{"formula": "MgGeAs₂(001) (I-42d)/AgAlO₂(10-10) (P6₃/mmc) heterojunction", "xc": "r²SCAN+rVV10 with HSE06 band edges", "ΔEv (MgGeAs₂ relative to AgAlO₂) [eV]": 1.92, "ΔEc (MgGeAs₂ relative to AgAlO₂) [eV]": 0.555}